crystal	space group	system	experiment	theory	remark	result
orthorhombic Cs$_{2}$GeClBr$_{3}$	Immm, orthorhombic	-3% (001) biaxial strain	-	DFT (r2SCAN)	-	hole effective mass (harmonic mean over directions) 0.138 m_e; strain energy 11.38 meV/atom; average in-plane stress (σ$_{xx}$ + σ$_{yy}$)/2 (tensile > 0) -1.695 GPa
trigonal Mg$_{5}$ZnSe$_{3}$Te$_{3}$	P3m1, trigonal	+1.5% (11-20) biaxial strain	-	DFT (r2SCAN)	-	hole effective mass (harmonic mean over directions) 0.390 m_e; strain energy 2.924 meV/atom; average in-plane stress (σ$_{xx}$ + σ$_{yy}$)/2 (tensile > 0) 1.102 GPa
rhombohedral SnGe$_{3}$Se$_{2}$Te$_{2}$	R3m, rhombohedral	-1.5% strain applied along the [1-100] axis	-	r2SCAN+rVV10	-	hole effective mass (harmonic mean over directions) 0.178 m_e; strain energy 1.245 meV/atom; uniaxial stress σ (positive in tension) -0.979 GPa
SrTlO6Br	P312	on the lattice of SrTlO6I	-	MN15-L	doubtful	hole effective mass (harmonic mean over directions) 7.452 m_e
monoclinic gallium arsenate	P2$_{1}$/c, monoclinic	cell parameters taken from ScAsO$_{4}$	-	TASK	-	hole effective mass (harmonic mean over directions) 1.537 m_e
monoclinic CsKLaBiTe$_{4}$	P2/m, monoclinic	-	-	AM05	-	hole effective mass (harmonic mean over directions) 0.545 m_e
monoclinic MgSnSi$_{2}$O$_{7}$	C2, monoclinic	-	-	DFT-PBEsol	doubtful	hole effective mass (harmonic mean over directions) 2.221 m_e
trigonal PbZn$_{7}$O$_{8}$	P3m1, trigonal	+1.5% (0001) biaxial strain	-	DFT-PBEsol	-	hole effective mass (harmonic mean over directions) 2.052 m_e; strain energy 3.007 meV/atom; average in-plane stress (σ$_{xx}$ + σ$_{yy}$)/2 (tensile > 0) 2.681 GPa
tetragonal SnCl$_{2}$F	I4/mmm, tetragonal	under 4 GPa	-	DFT-PBEsol	-	hole effective mass (harmonic mean over directions) 0.399 m_e
triclinic C$_{7}$H$_{6}$FN$_{3}$O$_{4}$S$_{2}$	P1, triclinic	+1.2% (001) biaxial strain	-	rVV10	doubtful	hole effective mass (harmonic mean over directions) 6.824 m_e
monoclinic BaHfSb$_{2}$O$_{8}$	C2/m, monoclinic	-1.5% (001) biaxial strain	-	DFT-PBEsol	doubtful	hole effective mass (harmonic mean over directions) 2.875 m_e
monoclinic CuZnAlSe$_{3}$	Cm, monoclinic	-	-	DFT (r2SCAN)	-	hole effective mass (harmonic mean over directions) 0.337 m_e
Ga3Al2As4Sb	Cm	-	-	LAK	-	hole effective mass (harmonic mean over directions) 0.208 m_e
cubic Mg$_{2}$Ta$_{2}$O$_{7}$	Fd-3m, cubic	-	-	vdW-DF2	-	hole effective mass (harmonic mean over directions) 1.571 m_e; modulus of rigidity (Hill average) 83.97 GPa; isotropic Young's modulus in the Voigt–Reuss–Hill (VRH) scheme 208.2 GPa; elastic tensor component C$_{11}$ 260.5 GPa; elastic tensor component C$_{12}$ 69.67 GPa
baddeleyite-type titanium dioxide	-	+1% strain applied along the [010] axis	unstrained TiO2 (anatase, I41/amd): hole mass = 0.8 m_e	GLLB-SC	-	hole effective mass (harmonic mean over directions) 1.167 m_e
tetragonal CuMn$_{2}$InTe$_{4}$	I-42m, tetragonal	-	-	MS-PBEl	-	hole effective mass (harmonic mean over directions) 0.495 m_e; largest single-site spin moment (m$_{max}$) 4.334 μB